{"compound": "Th2N2BrCl", "space_group": "P21/m", "system": "+3% biaxial strain in the (001) plane", "method": "DFT (PBEsol)", "remark": "doubtful", "hole mass (harmonic mean over directions) [m_e]": 1.107}